Formula, System, Theory, Remark, Result
reaction CH2CC(O)CHCCC* + O* → CHCC(O)CHCCC* + OH* on the Ir(211) surface, -, harmonic transition-state theory on optB88-vdW//rev-vdW-DF2, the same calculation in rev-vdW-DF2 missed its lab check on barriers; a much lower path may exist, base-10 logarithm of the per-site forward rate constant in s⁻¹ at 200 °C and unit coverages -11.2; base-10 logarithm of the per-site forward rate constant in s⁻¹ at 300 °C and unit coverages -7.1; base-10 logarithm of the per-site forward rate constant in s⁻¹ at 400 °C and unit coverages -4.2; log10 of the reverse reaction rate per site in s⁻¹ at unit coverages and 300 °C -6.3
"rearranged form of bare C54-TiSi2(001), after adsorbing 0.6 H per nm²", 1.57 nm² surface cell, rev-vdW-DF2//r2SCAN+rVV10, -, "electron work function 4.53 eV; modification-induced work function change, ΔΦ -0.06 eV"
α-cristobalite SiO2(101) with a single-silanol density of 4.9 nm⁻², "band of the bend of CH bonded to two C (mixed with the rock of CH3 bonded to O; the 2nd highest in wavenumber of 7 such; 2 modes per cell) at the reacting site after the step O-H* + SiPh(OMe)3 → O-SiPh(OMe)2* + MeOH, cell area 1.6 nm²", r2SCAN+rVV10, such values missed their lab check in r2SCAN+rVV10; the product may have lower forms, intensity-weighted mean harmonic frequency 1208 1/cm
bare Ru(0001), "C atom (in C3H9Si; bonded to 3 H and Si, and to Ru of the surface; one of 2 alike) of reacted SiMe3Cl (split into C3H9Si (on Ru) and Cl (on Ru)), coverage 0.99 per nm²", r2SCAN ΔSCF on r2SCAN+rVV10 geometries, "its lab check passed, but had no case like this; other products may be lower", carbon 1s electron binding energy below the Fermi level after calibration against a single experimental peak 283.61 eV